First-principles data

| Crystal | Symmetry | Method | Binding energy E_B of the indirect exciton screened by both electronic and ionic polarisation [eV] | Binding energy of the lowest excitonic state corrected for screening by lattice polarisation [eV] | Phonon-screened radius of the lowest exciton [angstrom] | Phonon energy ħω below which 90% of the lattice screening arises [meV] | Relative reduction in binding energy of the lowest exciton (direct or indirect) due to ionic screening [%] |
|---|---|---|---|---|---|---|---|
| tetragonal SiS2 | I-42d | r²SCAN+rVV10 | 0.1202 | 0.1202 | 8.6 | 73 | 34 |
| RbBiSiS4 | P21/c | r²SCAN+rVV10 | 0.1091 | 0.1091 | 5.7 | 65 | 56 |